Simulation summary

Calculations on the [Ti(HPO₄)₂(OH)₂(H₂O)]²⁻ anion in water (octahedral, singlet, ligand bound by 3 phosphoryl O, protonated at phosphoryl O ×2; ligand, in any protonation state: phosphate) with B3LYP-D4/C-PCM with 12 explicit outer waters yield an average distance from titanium to the bound phosphoryl oxygen of 2.011 Å, an average Ti–O distance to the hydroxo ligands of 1.831 Å, a mean Ti–O(aqua) distance of 2.338 Å, a number of solute–outer water hydrogen bonds with the solute as donor of 3 and a number of hydrogen bonds accepted from outer-sphere water molecules of 9.